Task: estimate the DFT (r2SCAN) result for Mg3Ir3Ga2 (space group R3m).
Answer: volume 14.8 Å³ per atom

Task: estimate the r²SCAN+rVV10 result for GeI4 (space group I-43m).
Answer: energy of formation -0.25 eV per atom
Experimentally, GeI4 (Pa-3) has a formation enthalpy of -33.9 kcal/mol (298.15 K).

Task: estimate the DFT (r2SCAN) result for Mg2O4Ti (space group Pnma).
Answer: theoretical band gap 4.85 eV

Task: estimate the r²SCAN+U result for BLiO4V (space group Cmcm).
Answer: net moment 0.00 μB per atom

Q: What does DFT (r2SCAN) give for La2Si4Zr3 (space group P21/c)?
A: The shear modulus is 63 GPa and the Young's modulus is 157 GPa.

Q: What does r²SCAN+U+rVV10 give for Ni2Pd3Cl10 (space group C2/m)?
A: The density is 4.15 g/cm³ and the energy above competing phases is 43 meV/atom.

Task: estimate the DFT (r2SCAN) result for Mo2O6Re (space group P42/mnm).
Answer: density 8.09 g/cm³, cohesive energy 5.86 eV/atom and states at Fermi level 0.259 per eV per atom

Task: estimate the a study of an altermagnet's splitting in HSE06 (with r²SCAN+U+rVV10's k-mesh correction) result for Br6Co2Cr (space group Pnnm).
Answer: mean altermagnetic splitting in HSE06 0.010 eV

Task: estimate the r²SCAN+U result for FeVOF6 (space group Ima2).
Answer: largest atomic moment 4.06 μB, magnetisation 0.00 T and lead of parallel spins over the best other order -46 meV per magnetic atom

Q: What does DFT (r2SCAN) give for CsMnFeSb2 (space group P42/mmc)?
A: The net moment is 0.00 μB per atom.

Task: estimate the r²SCAN+rVV10 result for HKO3V (space group Pm).
Answer: volume 10.1 Å³ per atom

Q: What does r²SCAN+rVV10 give for SeTl2 (space group I422)?
A: The energy of formation is -0.41 eV per atom.
Experimentally, SeTl2 (phase not stated) has a formation enthalpy of -94.1 kJ/mol (298.15 K).

Task: estimate the r²SCAN+U+rVV10 result for HMnO2 (space group Pna21) (remark: the magnetic order is undecided).
Answer: largest atomic moment 3.41 μB, magnetisation 1.26 T and lead of parallel spins over the best other order 1 meV per magnetic atom

Q: What does DFT-PBE give for Gd5P3Se3 (space group Pmmm)?
A: The volume is 26.4 Å³ per atom.

Q: What does r²SCAN+rVV10 give for CuAl4As3S2 (space group I-4m2)?
A: The volume is 20.8 Å³ per atom.

Task: estimate the r²SCAN+rVV10 result for ordered Sn0.25Si0.75S2 (space group I-4).
Answer: volume 24.3 Å³ per atom